Calculated properties

A hydroxyl's O at interstitial H (charge +1) in amorphous In-Ga-Zn oxide (In:Ga:Zn = 2:3:1) was studied in r²SCAN with a full core hole (remark: such values missed their lab check; a learned potential made the glass; some sites aren't minima in HSE06; some sites include a lasting rearrangement of the glass), where its centroid of the O K-edge absorption (over 528 to 548 eV, with 1 eV broadening, calibrated to ZnO's measured peak, highest of 34 sites) equals 540.13 eV, its scatter (1σ) of the centroid of the O K-edge absorption (over 34 sites) equals 0.35 eV, its centroid of the O K-edge absorption (over 528 to 548 eV, with 1 eV broadening, calibrated to ZnO's measured peak, mean over the 4 sites where it's bonded to 2 Ga) equals 539.55 eV, its centroid of the O K-edge absorption (over 528 to 548 eV, with 1 eV broadening, calibrated to ZnO's measured peak, mean over the 3 sites where it's bonded to 2 In and 1 Zn) equals 539.54 eV, its centroid of the O K-edge absorption (over 528 to 548 eV, with 1 eV broadening, calibrated to ZnO's measured peak, mean over the 6 sites where it's bonded to 3 In) equals 539.13 eV and its centroid of the O K-edge absorption (over 528 to 548 eV, with 1 eV broadening, calibrated to ZnO's measured peak, mean over the 9 sites where it's bonded to 1 In and 1 Ga) equals 539.48 eV.
Within RPBE//r²SCAN+rVV10, the ligand transfer F* + SiHCl(CH3)2 → Cl* + SiHF(CH3)2, which hands Cl to a top Al atom (originally bonded to 5 F) on α-AlF3(11-20) (1.39 nm² cell) (remark: r2SCAN+rVV10 missed its lab check on barriers; a lower path may exist) is found to have an activation barrier (from the adsorbed state) of 0.84 eV, a transition-state energy (relative to the separated reactants) of 0.70 eV and a reverse barrier (from the adsorbed products) of 0.48 eV.
Within r²SCAN+rVV10, initially bare (10-10)-oriented GaN after a surface uptake of 2.0 × 10¹⁴ HBr/cm² (0.99 nm² surface cell) is found to have a mean Bader charge before the modification (surface Ga bonded to 1 Br of the added atoms) of 1.55 e, a mean Bader charge after the modification (surface Ga bonded to 1 Br of the added atoms) of 1.63 e, a mean length of the intact back bonds to N before the modification (surface Ga bonded to 1 Br of the added atoms) of 1.867 Å and a mean length of the intact back bonds to N after the modification (surface Ga bonded to 1 Br of the added atoms) of 1.935 Å.
Mg on Hf's site next to interstitial H in monoclinic HfO2 (space group P21/c) (net spin 1 μB at charge -2 and 0 μB at charge -3, in a metastable form at charge -2) was studied in DFT-r2SCAN (remark: one charge is never the lowest (negative U); the pair isn't bound at some charges; from an extrapolated curve; such values missed their lab check), where its relaxation energy (charge -3, from the geometry of charge -2) equals 2.95 eV.
Within DFT (LDA), a bilayer of SnSSe (Se-Sn-S from the bottom) on ZrS2 in AbC AbC stacking (sites lettered from the bottom, anions in capitals, strained to a common lattice) (remark: not checked against measurements) is found to have an interlayer spacing between the facing atomic planes of 2.844 Å, an electrostatic potential step (vacuum above minus below) of -255.0 mV, an interlayer shear mode of rigid layers of 18.1 cm-1 and an interlayer breathing mode of rigid layers of 38.7 cm-1.
Within r²SCAN+rVV10//rev-vdW-DF2, the reaction N2* → 2 N* on Si-terminated tetragonal WSi2(112) precovered with 14.5 Si per nm² (surface cell area 1.24 nm²) (remark: the same calculation in rev-vdW-DF2 missed its lab check on clean surfaces' barriers; the barrier may be far too high, as the path may not begin at the reactant's lowest pose; the search may have missed a lower arrangement of the layer) is found to have a reverse activation barrier from the separately adsorbed products of 4.36 eV, an energy of the transition state relative to the gas-phase reactant of 0.45 eV and an energy of the transition state less that on the clean surface, both relative to the gas of -0.44 eV.
BCl3 on AlN(0001) with 0.75 F per top Al atom (undissociated, 1.00 molecules/nm²) was studied in RPBE-D3//r²SCAN+rVV10 (remark: not checked against measurements; the slab has an unscreened polarization field; a bond of the surface opens), where its adsorption energy (negative if bound) equals -1.70 eV.
gaseous Mo(OH)F5 was studied in ωB97X-D3(BJ), where its dipole moment equals 3.26 D.
Within r²SCAN+rVV10//rev-vdW-DF2, (CH3)2NNH2 adsorbed on Ru(0001) precovered with 1.9 chd per nm² (1.59 nm² cell, chd: 1,3-cyclohexadiene) (remark: the same calculation in rev-vdW-DF2 missed its lab check on clean surfaces) is found to have an adsorption energy (negative if bound) of -1.37 eV.
Within HSE06 on r²SCAN geometries, a Ga atom (bonded to 4 O; 3.16 Å from the defect) at an O vacancy holding one H (charge +1; as H on metal; the missing O was bonded to 2 Ga and 1 Zn; nearest metals Ga at 1.5 Å, Ga at 2.1 Å, Zn at 2.3 Å, Ga at 3.3 Å and Ga at 3.4 Å) in amorphous Ga-Zn-O with Ga:Zn = 1:1 (remark: such values missed their lab check; a learned potential made the glass) is found to have a quadrupole coupling C_Q of ⁷¹Ga of 17.1 MHz.
Within binary-encounter-Bethe (BEB) theory on G0W0 levels//ωB97X-D3(BJ), gaseous TiF2(NMe2)2 (name: bis(dimethylamido)difluorotitanium) (remark: not checked against measurements) is found to have a total electron-impact ionization cross section at 10 eV of 0.262 Å², a total electron-impact ionization cross section at 12 eV of 0.833 Å², a total electron-impact ionization cross section at 15 eV of 2.36 Å², a total electron-impact ionization cross section at 20 eV of 6.95 Å², a total electron-impact ionization cross section at 30 eV of 14.1 Å² and a total electron-impact ionization cross section at 50 eV of 20.4 Å².
Within rev-vdW-DF2, the band of the up-and-down vibration of H bonded to three Mo (mixed with the in-plane vibration of H bonded to three Mo; one mode per cell) at the reacting site after the step SiHMe3 → SiMe3* + H* on clean Mo(110) surface (cell area 1.1 nm²) (remark: not checked against measurements; the product may have lower forms) is found to have an infrared intensity (per cell, field normal to the surface) of 0.2 km/mol.
Within PBEsol on HSE06 geometries, an N dangling bond (backed by two Si) with S in place of the N (charge 0; 4.0 Å into the amorphous Si4O5N2 from the interface; nearest its centre are S at 0.0 Å, Si at 2.1 Å and Si at 2.1 Å) in a stack of Si4O5N2 film on the Si(001) substrate (remark: atoms' shifts narrowly missed their lab check; one small model of the interface) is found to have an initial-state Si 2p binding-energy shift caused by the defect (mean over 2 atoms 3.8 Å from the defect's centre, the higher in value of 2 sorts there) of -0.01 eV and an initial-state O 1s binding-energy shift caused by the defect (one atom 3.8 Å from the defect's centre) of -0.09 eV.
Within transition-state theory on RPBE with r²SCAN+rVV10's prefactor, a single Co adatom on Cu(100) with Bi in a quarter of its top layer (remark: not checked against measurements; the adatom is metastable, as it's lower once it enters or rearranges the surface; the added element's arrangement is assumed) is found to have a rate per path of hopping in the easiest direction (25 °C) of 980000 s⁻¹, a rate per path of hopping in the easiest direction (100 °C) of 2e+07 s⁻¹, a rate per path of hopping in the easiest direction (250 °C) of 6.2e+08 s⁻¹ and a rate per path of hopping in the easiest direction (400 °C) of 4.2e+09 s⁻¹.
a Si vacancy near the interface of SiO2 on 4H-SiC(1-100) (0.2 Å into the 4H-SiC from interface 2, at a site bonded to 3 C + 1 O) was studied in DFT-HSE06 (remark: one site in one model; a broken-symmetry spin state; this method missed its lab check), where its isotropic C-13 hyperfine coupling of the atom with the most spin (charge state -1) equals 124.0 MHz.
An ordered monolayer of the amine C8H19N (R-NH2 → RNH2*, R = octyl) on bare tetragonal SrTiO3(001), TiO2-ended (4.95 molecules per nm², 3 per cell) was studied in rev-vdW-DF2, where its number of gauche bonds in the tails equals 0 per cell, its mean number of bonds to the surface equals 1 per molecule and its mean bond length from the molecule's N to the surface's Ti equals 2.29 Å.
Si3H8 adsorbed on Si-terminated C54-TiSi2(111) precovered with 3.9 (Cp) per nm² (surface cell area 1.82 nm²) was studied in r²SCAN+rVV10//rev-vdW-DF2 (remark: the same calculation in rev-vdW-DF2 missed its lab check on clean surfaces; it may split as it lands; an adsorbed state may be short-lived; the layer has a lower arrangement that the search missed; the clean surface's cell may differ in width; it binds differently on the clean surface), where its change in adsorption energy from the clean surface (positive if weaker) equals 0.36 eV.
gaseous InH2Cl (name: chlorodihydridoindium) was studied in binary-encounter-Bethe (BEB) theory on G0W0 levels//ωB97X-D3(BJ) (remark: not checked against measurements), where its electron-impact ionization rate coefficient (Maxwellian electrons, kT = 2 eV) equals 2.2e-16 m³/s, its electron-impact ionization rate coefficient (Maxwellian electrons, kT = 3 eV) equals 1.9e-15 m³/s, its electron-impact ionization rate coefficient (Maxwellian electrons, kT = 5 eV) equals 1.3e-14 m³/s and its electron-impact ionization rate coefficient (Maxwellian electrons, kT = 10 eV) equals 6.4e-14 m³/s.
Within r²SCAN+rVV10, Si(OEt)4 adsorbed on bare wurtzite ZnO(10-10) (undissociated, 0.54 molecules/nm²) (remark: not checked against measurements) is found to have an adsorption energy (negative if bound) of -2.91 eV.
An O atom (bonded to 2 In and 2 Zn; 3.65 Å from the defect) at interstitial H (charge -1; as H on metal; nearest metals Zn at 1.7 Å, Zn at 1.9 Å, In at 2.3 Å, Zn at 2.5 Å and Zn at 3.1 Å) in amorphous mixed oxide of indium, gallium and zinc in the atomic proportions 5:1:6 was studied in DFT-r2SCAN (remark: such values missed their lab check; a learned potential made the glass; usually not the lowest form at this charge; includes a lasting rearrangement of the glass), where its quadrupole coupling C_Q of ¹⁷O equals -2.34 MHz and its field-gradient asymmetry η equals 0.55.
Within LAK, La_Zr in the TiN(001)/a-ZrO2/TiN(001) stack with 5.2 excess O per nm² (2.7 Å from the outermost atomic plane of the electrode at interface 1, coordinated by 1 N and 6 O, 8.6×10¹³ cm⁻²) (remark: one site in one model; not checked against measurements) is found to have a formation energy at the electrode's Fermi level (against double hcp La and hcp Zr) of 0.42 eV.
Within DFT-HSE06, Sc_Sn in tetragonal rutile tin(IV) oxide (charge +1, spin 1, about C2v symmetry, nucleus: O with 2 Sn at 2.06 Å and 1 Sc at 2.08 Å, 2.9 Å from the atom with the most spin, mean of 2 alike) is found to have a net p spin on the atom (in its PAW sphere) of 0.041 electrons.
the reaction Al(hfac)Cl2* → Al(hfac)Cl* + Cl* on Al/Cu-terminated θ-CuAl2(101) (hfac: hexafluoroacetylacetonate) was studied in r²SCAN+rVV10//rev-vdW-DF2 (remark: the same calculation in rev-vdW-DF2 missed its lab check; an earlier saddle may be higher), where its energy of the transition state relative to the gas-phase reactant equals -1.63 eV.
Within LAK on r²SCAN geometries, a Zn atom (bonded to 4 O at 1.86 to 2.17 Å) in amorphous Ga-Zn oxide (Ga:Zn = 2:1) (defect-free, quenched sample 5) (remark: such values missed their lab check; a learned potential made the glass) is found to have a quadrupole coupling C_Q of ⁶⁷Zn of 36.2 MHz.
Within DFT-r2SCAN, N on O's site next to Ti on In's site in bixbyite In2O3 (space group Ia-3) (charge 0, on the In site with 6 O at 2.13 to 2.23 Å) (remark: such values missed their lab check) is found to have an initial-state O 1s binding-energy shift from the perfect crystal (one atom 3.6 Å from the defect's centre) of -0.03 eV, an initial-state O 1s binding-energy shift from the perfect crystal (mean over 2 atoms 3.7 Å from the defect's centre) of -0.08 eV, an initial-state O 1s binding-energy shift from the perfect crystal (one atom 3.8 Å from the defect's centre) of -0.11 eV and an initial-state O 1s binding-energy shift from the perfect crystal (one atom 4.8 Å from the defect's centre) of 0.11 eV.
the reaction NH2N* → NH2* + N* on Rh(100) was studied in RPBE//rev-vdW-DF2, where its activation barrier from the adsorbed reactant equals 0.65 eV.
N diffusion along the coincidence interface of Ru(0001) with N-terminated TiN(111) (surface cell ratio 16:13, misorientation 13.9°, ε1 = 0.3% and ε2 = 0.3% in TiN) was studied in DFT-PBEsol (remark: the same calculation in r2SCAN missed its lab check; an idealized interface), where its energy of the substitutional N above the most stable state of N there equals 0.54 eV.
Within binary-encounter-Bethe (BEB) theory on Hartree-Fock orbitals with an ωB97M-V threshold, gaseous TaCl4(hfac) (name: tetrachloro(hexafluoroacetylacetonato)tantalum) (remark: not checked against measurements) is found to have a total electron-impact ionization cross section at 12 eV of 0.161 Å², a total electron-impact ionization cross section at 15 eV of 1.67 Å², a total electron-impact ionization cross section at 20 eV of 6.39 Å², a total electron-impact ionization cross section at 30 eV of 15.3 Å², a total electron-impact ionization cross section at 50 eV of 24.6 Å² and a total electron-impact ionization cross section at 70 eV of 27.9 Å².
Within r²SCAN+rVV10, Pbcn-phase Hf0.5Zr0.5O2 with Sr and Ta substituting 3.12% and 6.25% of the cations, respectively (zero pressure, one Zr15Hf14Ta2SrO64 SQS) (remark: not checked against measurements) is found to have an energy relative to the polar Pca21 phase of 79.7 meV per formula unit.
Within DFT-PBEsol, antimony diffusing interstitially in theta-aluminum(III) oxide (path: the lowest for long-range travel along one line, charge -1) (remark: not checked against measurements) is found to have a migration barrier of 0.37 eV, a migration volume (positive if pressure raises the barrier) of 3.1 Å³, a slope of the migration barrier with tensile biaxial strain in the (001) plane of -25 meV/% and a slope of the migration barrier with tensile strain under uniaxial stress along [100] of 3 meV/%.
Within r²SCAN + T-matrix, Sn_Se in zinc monoselenide (neutral charge state, spin magnetic moment 2 μB) (remark: not checked against measurements; leaves out scattering by the defect's spin or reorientation; rough, as its electronic state depends on the k-points; rough, as a distortion around the defect is nearly unstable) is found to have a lowest resonant phonon-scattering frequency (sharp or broad, from the scattering phase shifts) of 0.60 THz.
Within LAK on r²SCAN geometries, an In atom (bonded to 6 O; 3.58 Å from the defect) at an O vacancy holding one H (charge -1; as H on metal; the missing O was bonded to 3 In and 1 Ga; nearest metals Ga at 1.7 Å, In at 1.9 Å, In at 2.4 Å, In at 2.5 Å and In at 3.6 Å) in amorphous In-Ga-O with In:Ga = 3:1 (remark: such values missed their lab check, which had only other elements; a learned potential made the glass; it may ionize in a larger cell; metals trap two of the electrons, and in HSE06 such forms are almost never as stable as charge +1) is found to have a quadrupole coupling C_Q of ¹¹⁵In of -144 MHz.